Simulation summary

Compound  Space group  Case  Functional  H adsorption energy (r2SCAN) [eV]
(100)-oriented cubic MgNi6SnN2 surface  Fm-3m, cubic  slab: large  r²SCAN  -0.51
(010)-oriented orthorhombic Ti2Si3S surface  Cmcm, orthorhombic  slab: large  r²SCAN  0.38
(001)-oriented ε-Cu3Sn surface  Pmmn, orthorhombic  -  r²SCAN  -0.35
Hf2GaGe  Pmma  (001) surface, slab: large  r²SCAN  0.24